Simulation summary

1. antipolar orthorhombic (Pbca) Hf0.5Zr0.5O2 with Co on 6.25% of the cation sites and compensating vacancies on 3.12% of the O sites, stress-free, one quasi-random Hf15Zr15Co2O62 cell: r2SCAN+rVV10 effective coordination number of Co 5.6, average bond distance of Co to its bonded neighbors 2.133 Å, effective coordination number of Hf 6.7, average bond distance of Hf to its bonded neighbors 2.122 Å, effective coordination number of Zr 6.7, average bond distance of Zr to its bonded neighbors 2.145 Å
2. tetragonal (P42/nmc) ZrO2 with Co on 6.25% of the cation sites and compensating vacancies on 3.12% of the O sites, stress-free, one quasi-random Zr30Co2O62 cell: r2SCAN+rVV10 effective coordination number of Co 4.8, average bond distance of Co to its bonded neighbors 2.070 Å, effective coordination number of Zr 6.7, average bond distance of Zr to its bonded neighbors 2.152 Å, effective coordination number of O 3.4, average bond distance of O to its bonded neighbors 2.149 Å
3. nonpolar orthorhombic Pbcn polymorph of HfO<sub>2</sub> at an Co cation fraction of 9.38% and a compensating O-vacancy site fraction of 4.69%, zero external stress, random alloy modelled by one Hf<sub>29</sub>Co<sub>3</sub>O<sub>61</sub> SQS: r2SCAN+rVV10 effective coordination number of Co 4.9, average bond distance of Co to its bonded neighbors 2.041 Å, effective coordination number of Hf 5.6, average bond distance of Hf to its bonded neighbors 2.067 Å, effective coordination number of O 2.9, average bond distance of O to its bonded neighbors 2.068 Å
4. tetragonal (P42/nmc) Hf0.5Zr0.5O2 with Co on 9.38% of the cation sites and compensating vacancies on 4.69% of the O sites, stress-free, one quasi-random Zr15Hf14Co3O61 cell: r2SCAN+rVV10 (remark: the tetragonal cell is distorted, and is tetragonal only on average) effective coordination number of Co 4.9, average bond distance of Co to its bonded neighbors 2.076 Å, effective coordination number of Hf 6.7, average bond distance of Hf to its bonded neighbors 2.130 Å, effective coordination number of Zr 6.7, average bond distance of Zr to its bonded neighbors 2.150 Å
5. vacancy-compensated Co-doped HfO<sub>2</sub> (monoclinic, P21/c) with 6.25% Co on cation sites and 3.12% vacancies on O sites, zero external stress, random alloy modelled by one Hf<sub>30</sub>Co<sub>2</sub>O<sub>62</sub> SQS: r2SCAN+rVV10 effective coordination number of Co 5.5, average bond distance of Co to its bonded neighbors 2.111 Å, effective coordination number of Hf 6.6, average bond distance of Hf to its bonded neighbors 2.118 Å, effective coordination number of O 3.4, average bond distance of O to its bonded neighbors 2.119 Å